Computed values

We ran PET-MAD-S 1.6 (machine-learned potential) on TaNbRu6 (P4/mmm) and found that its energy of mixing from NbRu3 and TaRu3 in the Pm-3m structure is -2.166 meV/atom.